Calculated properties

r²SCAN gives Al4Ga4P3As5 in Cm (remark: without LO-TO splitting) a top zone-centre optical mode of 435 cm⁻¹.